{"formula": "Ba8Al10O5(BO3)12", "sg": "P-1", "case": "(010)-oriented surface, terminated by half a plane of Ba2O2 over half a plane of Ba2O2 and B", "xc": "r2SCAN", "change in distance of the outermost Ba atoms from the slab midplane on relaxation [angstrom]": -0.13, "change in distance of the outermost O atoms from the slab midplane on relaxation [angstrom]": -1.50}
{"formula": "AsSe", "sg": "P-3m1", "case": "(0001)-oriented surface, terminated by Se over As, Se, As, Se and As", "xc": "r2SCAN+rVV10", "change in distance of the outermost Se atoms from the slab midplane on relaxation [angstrom]": 0.00}
{"formula": "rhombohedral Sb", "sg": "R-3m", "case": "(10-11)-oriented surface, terminated by Sb over Sb", "xc": "r2SCAN+rVV10", "change in distance of the outermost Sb atoms from the slab midplane on relaxation [angstrom]": 0.06}
{"formula": "SnGeTe2", "sg": "Pm", "case": "(010)-oriented surface, terminated by half a plane of GeTe over SnTe", "xc": "r2SCAN+rVV10", "change in distance of the outermost Ge atoms from the slab midplane on relaxation [angstrom]": -0.49, "change in distance of the outermost Te atoms from the slab midplane on relaxation [angstrom]": 0.05}
{"formula": "CaYAu2Ga4", "sg": "Amm2", "case": "(100)-oriented surface, terminated by half a plane of CaAu over Ga", "xc": "r2SCAN", "change in distance of the outermost Ca atoms from the slab midplane on relaxation [angstrom]": -0.16, "change in distance of the outermost Au atoms from the slab midplane on relaxation [angstrom]": -0.51}
{"formula": "rhombohedral double perovskite La2NiMnO6", "case": "(11-20)-oriented surface, terminated by O over O and O", "xc": "r2SCAN+U", "change in distance of the outermost O atoms from the slab midplane on relaxation [angstrom]": -0.26}
{"formula": "LaTaGe3", "sg": "P63/mmc", "case": "(0001)-oriented surface, terminated by half a plane of Ta over LaGe3", "xc": "r2SCAN", "change in distance of the outermost Ta atoms from the slab midplane on relaxation [angstrom]": -0.26}
{"formula": "Mg2V3O8", "sg": "C2/m", "case": "(100)-oriented surface, terminated by Mg over 2 O", "xc": "r2SCAN+U", "change in distance of the outermost Mg atoms from the slab midplane on relaxation [angstrom]": -0.69}
{"formula": "Ba3Sc2O5S", "sg": "P4/mmm", "case": "(113)-oriented surface, terminated by half a plane of Sc2S over 2 O", "xc": "r2SCAN", "change in distance of the outermost S atoms from the slab midplane on relaxation [angstrom]": -0.37, "change in distance of the outermost Sc atoms from the slab midplane on relaxation [angstrom]": -0.22}
{"formula": "Lu2O2(O2)", "sg": "C2/m", "case": "(001) surface, ending in O over Lu", "xc": "r2SCAN", "change in distance of the outermost O atoms from the slab midplane on relaxation [angstrom]": 0.03}
{"formula": "β-Sr2SiO4", "case": "(001)-oriented surface, terminated by Sr over O", "xc": "r2SCAN", "change in distance of the outermost Sr atoms from the slab midplane on relaxation [angstrom]": -0.17}
{"formula": "RhZn5", "sg": "Immm", "case": "(001) surface, ending in 2 Zn over RhZn", "xc": "r2SCAN", "change in distance of the outermost Zn atoms from the slab midplane on relaxation [angstrom]": 0.02}
{"formula": "LuNiGa4", "sg": "Cmcm", "case": "(100)-oriented surface, terminated by LuNiGa4 over LuNiGa4", "xc": "r2SCAN", "change in distance of the outermost Ni atoms from the slab midplane on relaxation [angstrom]": -0.08, "change in distance of the outermost Lu atoms from the slab midplane on relaxation [angstrom]": -0.07}
{"formula": "FeV2S4", "sg": "C2/m", "case": "(100) surface, ending in half a plane of Fe over S", "xc": "r2SCAN", "change in distance of the outermost Fe atoms from the slab midplane on relaxation [angstrom]": -0.69}
{"formula": "cubic Ti2C", "case": "(100)-oriented surface, terminated by Ti2C over Ti2C", "xc": "r2SCAN", "change in distance of the outermost C atoms from the slab midplane on relaxation [angstrom]": 0.07}
{"formula": "Sr4In2N", "sg": "I41/amd", "case": "(001)-oriented surface, terminated by In over Sr", "xc": "r2SCAN", "change in distance of the outermost In atoms from the slab midplane on relaxation [angstrom]": -0.39}
{"formula": "double perovskite Ba2YTaO6", "sg": "Fm-3m", "case": "(111)-oriented surface, terminated by half a plane of Y over BaO3", "xc": "r2SCAN", "change in distance of the outermost Y atoms from the slab midplane on relaxation [angstrom]": -0.21}
{"formula": "Sr2Si5N8", "sg": "Pmn21", "case": "(100)-oriented surface, terminated by half a plane of Si2N4 over Sr2Si3N4", "xc": "r2SCAN", "change in distance of the outermost Si atoms from the slab midplane on relaxation [angstrom]": -0.26}
{"formula": "Cd2SnAs4", "sg": "Pnma", "case": "(100) surface, ending in As over Cd2SnAs", "xc": "r2SCAN+rVV10", "change in distance of the outermost As atoms from the slab midplane on relaxation [angstrom]": -0.01}
{"formula": "TlCuSe", "sg": "P4/nmm", "case": "(101)-oriented surface, terminated by Se over Cu", "xc": "r2SCAN+rVV10", "change in distance of the outermost Se atoms from the slab midplane on relaxation [angstrom]": -0.05}
{"formula": "CrSiTe3", "sg": "R-3", "case": "(0001) surface, ending in 3 Te over Si", "xc": "r2SCAN+rVV10", "change in distance of the outermost Te atoms from the slab midplane on relaxation [angstrom]": 0.02}
{"formula": "TiGe", "sg": "Pnma", "case": "(100)-oriented surface, terminated by Ge over Ti", "xc": "r2SCAN", "change in distance of the outermost Ge atoms from the slab midplane on relaxation [angstrom]": 0.00}
{"formula": "MgCdS2", "sg": "P-4m2", "case": "(112)-oriented surface, terminated by MgCdS2 over MgCdS2", "xc": "r2SCAN", "change in distance of the outermost S atoms from the slab midplane on relaxation [angstrom]": 0.11, "change in distance of the outermost Cd atoms from the slab midplane on relaxation [angstrom]": -0.42, "change in distance of the outermost Mg atoms from the slab midplane on relaxation [angstrom]": -0.39}
{"formula": "CaP", "sg": "P-62m", "case": "(10-10)-oriented surface, terminated by Ca over 2 P, Ca and Ca2P2", "xc": "r2SCAN", "change in distance of the outermost Ca atoms from the slab midplane on relaxation [angstrom]": -0.20}
{"formula": "CaGeSiO5", "sg": "C2/c", "case": "(100) surface, ending in O over O and CaGeSiO", "xc": "r2SCAN", "change in distance of the outermost O atoms from the slab midplane on relaxation [angstrom]": -0.14}
{"formula": "Ta2GaC MAX phase", "sg": "P63/mmc", "case": "(10-11)-oriented surface, terminated by half a plane of C over Ga", "xc": "r2SCAN", "change in distance of the outermost C atoms from the slab midplane on relaxation [angstrom]": -0.17}
{"formula": "Gd2Ti2O7", "sg": "Cmc21", "case": "(010)-oriented surface, terminated by O over Gd", "xc": "r2SCAN", "change in distance of the outermost O atoms from the slab midplane on relaxation [angstrom]": -0.04}
{"formula": "Ca5Sb2As2", "sg": "Cmce", "case": "(110) surface, ending in half a plane of Ca over Ca and Sb", "xc": "r2SCAN+rVV10", "change in distance of the outermost Ca atoms from the slab midplane on relaxation [angstrom]": 0.01}
{"formula": "CuP15", "sg": "P-1", "case": "(-111)-oriented surface, terminated by P over P, CuP, P, P and 6 P", "xc": "r2SCAN+rVV10", "change in distance of the outermost P atoms from the slab midplane on relaxation [angstrom]": 0.04}
{"formula": "Sr2SiS4", "sg": "P21/m", "case": "(011)-oriented surface, terminated by SrS over S", "xc": "r2SCAN", "change in distance of the outermost S atoms from the slab midplane on relaxation [angstrom]": -0.03, "change in distance of the outermost Sr atoms from the slab midplane on relaxation [angstrom]": -0.44}
{"formula": "InBi", "sg": "P4/nmm", "case": "(100)-oriented surface, terminated by half a plane of InBi over InBi", "xc": "r2SCAN+rVV10", "change in distance of the outermost In atoms from the slab midplane on relaxation [angstrom]": -0.12, "change in distance of the outermost Bi atoms from the slab midplane on relaxation [angstrom]": -0.55}
{"formula": "Sc6Ni5", "sg": "Immm", "case": "(001)-oriented surface, terminated by half a plane of Sc2Ni over Sc2Ni and Ni", "xc": "r2SCAN", "change in distance of the outermost Sc atoms from the slab midplane on relaxation [angstrom]": -0.13, "change in distance of the outermost Ni atoms from the slab midplane on relaxation [angstrom]": -0.36}